Calculated properties

DFT-LDA run on ZnSnSe (space group P3m1), on the lattice of HgSnSe (remark: without LO-TO splitting) finished: highest Γ-point phonon frequency = 121 1/cm
r2SCAN meta-GGA run on ZnPdRhHf (space group I-4m2), on the lattice of HfRhNiZn finished: density of states within about 0.2 eV of the Fermi energy = 0.274 states/eV per atom, ⟨vF⟩ = 7.143 10⁵ m/s, unscreened plasma energy averaged over polarisation directions = 5.198 eV, free-carrier plasma energy in the ab plane = 2.885 eV, ωp ∥ c = 8.025 eV, bulk resistivity × MFP, directional mean = 13.74 10⁻¹⁶ Ω m²
MACE-MPA-0 (machine-learned potential) run on BiIn₂SbS₆ (space group Pmn2₁), -0.75% biaxial strain in the (100) plane finished: lowest ω_opt(Γ) (< 0 if imaginary) = 13.59 1/cm
HSE06 hybrid DFT run on Pt₅Si (space group P-1) finished: density of states within about 0.4 eV of the Fermi energy = 0.540 states/eV per atom